DFT results

V4C3 [Cmmm] by DFT-r2SCAN → phonon-limited resistivity at 300 K 29.6 μΩ cm
stannite CuZn₂InSe₄, temperature: 300 by DFT-PBEsol → lattice thermal conductivity in its best direction at 300 K by the Boltzmann equation in PBEsol 9.31 W/(m K), mean lattice thermal conductivity with one isotope of each element at 300 K by the Boltzmann equation in PBEsol 9.40 W/(m K), share of the heat-carrying phonons' scattering that is by four-phonon collisions at 300 K by the Boltzmann equation in PBEsol 16.2 %, free path beyond which half of the heat is carried at 300 K by the Boltzmann equation in PBEsol 153.6 nm, lattice thermal conductivity along a at 300 K by the Boltzmann equation in PBEsol 9.31 W/(m K), lattice thermal conductivity along b at 300 K by the Boltzmann equation in PBEsol 9.31 W/(m K)